Computed values

Crystal & Case & Functional & Attractive force drawing Cu back to the surface after 10.49 fs [eV/Å] & Attractive force drawing Cu back to the surface after 22.53 fs [eV/Å] & Attractive force drawing Cu back to the surface after 35.57 fs [eV/Å] & Attractive force drawing Cu back to the surface after 47.34 fs [eV/Å] & Attractive force drawing Cu back to the surface after 62.7 fs [eV/Å] & Attractive force drawing Cu back to the surface after 79.8 fs [eV/Å] \\
\hline
initially adsorbate-free Cu(111) slab with O added at an areal density of 13.7 nm⁻² & recoil ejection of Cu from the surface, kick along the outward normal to the Cu atom, which has 4 Cu-Cu and 2 Cu-O bonds to the surface and lies 0.93 Å below the highest atom, 0.66 nm² cell at 0 K, one trajectory after a recoil of 7.974 eV & r²SCAN molecular dynamics & 2.73 & 1.77 & 1.52 & 1.44 & 1.81 & 1.90 \\